Crystal; Symmetry; expt.; Method; Remark; Formation energy per atom [eV per atom]
Ti5Ge; Cmmm, orthorhombic; -; PET-OMAD-S (machine-learned potential); -; -0.30
Ti2InN; R3m, rhombohedral; -; DFT-LDA; doubtful: it includes the strain energy of another functional's geometry; -1.37
NaHgPbSb; F-43m, cubic; -; r2SCAN+rVV10; -; -0.21
Ca3SnSe4; Pm-3m, cubic; -; PET-MAD-S 1.6 (machine-learned potential); -; -1.85
AgRh3Ni5; Fmm2, orthorhombic; -; MS-B86bl; doubtful: it includes the strain energy of another functional's geometry; 0.14
Ga3AlSb2As2; Amm2, orthorhombic; -; MACE-MPA-0 (machine-learned potential); -; -0.25
CaAuInGa; C2/m, monoclinic; -; HSE; doubtful: it includes the strain energy of another functional's geometry; -0.59
Sc2CuAuGa2; Pmc21, orthorhombic; -; AM05; doubtful: it includes the strain energy of another functional's geometry; -0.65
LaPSe; Pnma, orthorhombic; -; r²SCAN; -; -1.79
Zr4TaC4; I4/m, tetragonal; -; GGA-PBEsol; -; -0.82
WSi2O6; C2/c; -; GGA-PBEsol; -; -2.44
Y2Sc2AlN5; C2/m, monoclinic; -; PET-OMAD-S (machine-learned potential); -; -1.72
Co2Ga2Ge; P-3m1; -; WC; doubtful: it includes the strain energy of another functional's geometry; -0.31
Ca3Sc2HfAs6; C2/m, monoclinic; -; GGA-PBEsol; -; -1.17
Na2Li2ZrO4; C2/m, monoclinic; -; AM05; doubtful: it includes the strain energy of another functional's geometry; -2.32
AuCuSeS3; P21/m; -; HSE; -; -0.08
Li2LaSbO4; Imma, orthorhombic; -; GGA-PBEsol; -; -2.16
BeHgS2; Pmn21, orthorhombic; -; vdW-DF3-opt1; doubtful: it includes the strain energy of another functional's geometry; -0.66
W3Sn; Pm-3n, cubic; -; r²SCAN; -; 0.39
Sc2Co2Si; Immm, orthorhombic; -; DFT-LDA; doubtful: it includes the strain energy of another functional's geometry; -0.63
CoPtGe4; R-3m, rhombohedral; -; DFT-LDA; doubtful: it includes the strain energy of another functional's geometry; -0.30
TeO2; Fdd2, orthorhombic; TeO2 (P41212): formation enthalpy -77.58 kcal/mol (291 K); SevenNet-l3i5 (machine-learned potential); -; -1.00
Ca2Pd2Ge; C2/c, monoclinic; -; MACE-MPA-0 (machine-learned potential); -; -0.78
ScNiAl2; Cmcm; -; r2SCAN+rVV10; -; -0.69